Calculations on the recoil ejection of F from the surface of monoclinic ZrO2(-111), initially bare, with O replaced by 2 F at 0.8 per nm² (8.194 eV F recoil perpendicular to and away from the surface, site 0.18 Å below the outermost atom, 2 F–Zr surface bonds, cell area 1.33 nm², 0 K, one run) with r2SCAN molecular dynamics (remark: the fragment may still share charge with the slab where its flight was stopped) yield a restoring force F acting on the recoiling F atom at 55.68 fs of 0.56 eV/Å. With r2SCAN molecular dynamics, we obtain for the recoil ejection of F from the surface of initially bare cubic TaN(100), then modified (added F: 10.4 per nm²) (single trajectory, topmost F bonded to 1 surface Ta atom and given 6.123 eV of kinetic energy along the outward normal, 0.77 nm² supercell, T = 0 K) a restoring force F acting on the recoiling F atom at 7.21 fs of 4.34 eV/Å, a restoring force F acting on the recoiling F atom at 16.39 fs of 3.04 eV/Å, a restoring force F acting on the recoiling F atom at 28.96 fs of 1.26 eV/Å, a restoring force F acting on the recoiling F atom at 42.3 fs of 0.56 eV/Å and a restoring force F acting on the recoiling F atom at 59.14 fs of 0.27 eV/Å.